formula, symmetry, system, method, remark, result, measured
MgCd2STe2, Imm2, +2% biaxial strain in the (100) plane, HSE06@PBE, -, calculated Eg (direct) 1.327 eV, -
AsSbSe2Te, -, two-dimensional crystal, DFT (PBE), doubtful, E_vac − E_VBM 5.53 eV, -
Ba2LaRuO6, R-3, under 2.5 GPa pressure, DFT (PBE), -, a-axis lattice constant 6.091 Å; length of lattice vector c 14.69 Å; ρ_calc 6.446 g cm⁻³; mean nearest-neighbour (NN) spacing 2.171 Å; shortest O–neighbor distance in the first coordination shell 1.970 Å; maximum distance from O to its first-shell neighbors 1.970 Å, -
Zr5SiN8, F-43m, -, DFT (PBEsol), doubtful, "orientationally averaged electronic relative permittivity εr,∞ 11.69; n_avg (long-wavelength limit, mean over directions) 3.419", -
ordered CdS0.4Se0.4Te0.2, I-4m2, -, r²SCANh, -, calculated electronic band gap 1.49 eV, -
Fe2CoPd, P4/mmm, "-4.5% equibiaxial strain in (001), other strain components zero", EAM (force field), without LO-TO splitting, maximum zone-center phonon frequency (no LO-TO splitting) 345 cm^-1, -
Sr4ScNbO8, C2/m, +0.5% [010] uniaxial strain, PET-OMAD-S (machine-learned potential), -, "energy relative to the unstrained structure 0.243 meV/atom; σ (uniaxial, tension positive) 1.103 GPa", -
SnGe7S8, Cm, -, r²SCAN+rVV10, -, formation enthalpy -0.36 eV/atom, -
Fe2RuPb, Fm-3m, on the lattice of Fe2RuGa, DFT (PBEsol), -, net spin moment 1.09 Bohr magnetons per atom, -
rutile (TiO2), -, -, revTPSS, -, calculated electronic band gap 1.94 eV, band gap 3.1 eV (rutile)
beta-Nb2N, P-31m, -, PW91, -, DOS near EF (about ±0.2 eV) 0.388 states/eV per atom, -
GeSe, -, "sheet, +2.25% biaxial strain in its plane", DFT (PBE), without LO-TO splitting, maximum zone-center phonon frequency (no LO-TO splitting) 230 cm^-1, -